Compound	Method	dTS(Ir-C), breaking bond [Å]	abs(ν_imag) at the TS, rigid slab [cm⁻¹]	Bader charge on the adsorbate in the transition state (net) [e]	ZPE correction to the forward barrier [eV]
Ir(CH2CHCH2)(CO)2(ads) → Ir(CH2CHCH2)(CO)(ads) + CO(ads) on Ir(100)	rev-vdW-DF2	2.51	95	-0.17	-0.01